{"formula": "HZO", "sg": "Pc, no. 7", "case": "La_Hf, polar orthorhombic phase, alternating Hf/Zr (001) layers, charge state +2, S = 3/2, approximately C1 symmetry", "xc": "HSE", "remark": "a lower, rearranged state exists; the defect's images may have set the spin's place", "total spin population on the Hf atoms [electrons]": -0.05, "total spin population on the La atoms [electrons]": 0.04, "total spin population on the O atoms [electrons]": 3.06, "total spin population on the Zr atoms [electrons]": -0.05}
{"formula": "monoclinic hafnium dioxide", "sg": "P2₁/c, no. 14", "case": "Oᵢ–Oᵢ complex, -1 charge state, S = 1/2, symmetry close to C1", "xc": "DD-PBE0 on HSE06 geometries", "remark": "this charge is never the stable one", "total spin population on the Hf atoms [electrons]": -0.04, "total spin population on the O atoms [electrons]": 1.04}
{"formula": "HfSiO4", "sg": "I41/amd", "case": "N on O's site next to a vacancy of O, charge 0, spin 1/2, about Cs symmetry", "xc": "PBEsol on HSE06 geometries", "remark": "this charge is never the stable one", "total spin population on the Hf atoms [electrons]": 0.19, "total spin population on the N atoms [electrons]": 0.12, "total spin population on the O atoms [electrons]": 0.26, "total spin population on the Si atoms [electrons]": 0.43}